crystal  symmetry  method  lowest Γ-point phonon frequency excluding acoustic modes (imaginary reported as negative) [cm⁻¹]
rhombohedral Y$_{4}$RuCu$_{2}$Zn  R-3m  DFT (PBEsol)  77.52
monoclinic Ta$_{5}$Cu  C2/m  DFT (PBEsol)  98.50
Ti3Mo2  R-3m  EAM (force field)  172.5
MoIr4Cu3Al4  C2  PET-OMat-S (machine-learned potential)  73.24
monoclinic Sr$_{2}$SbSnP  P2$_{1}$/m  PET-OMat-S (machine-learned potential)  41.44
trigonal Ta$_{2}$Mo  P-3m1  DFT (PBEsol)  123.0
tetragonal Mg$_{3}$AuZn$_{2}$  P4/mmm  BEEF-vdW  69.85
orthorhombic ordered Cs$_{0.5}$Rb$_{0.5}$Au  Amm2  PET-OMat-S (machine-learned potential)  35.87
orthorhombic LaGa$_{4}$Al  Cmcm  DFT (PBEsol)  33.94
trigonal Mg$_{3}$Pd$_{4}$Al$_{2}$  P-3m1  DFT (PBEsol)  76.29
trigonal AuPd$_{2}$InSn$_{2}$  P-3m1  DFT (PBEsol)  47.32
trigonal KLi$_{2}$AcBi$_{2}$  P-3m1  DFT (PBEsol)  62.02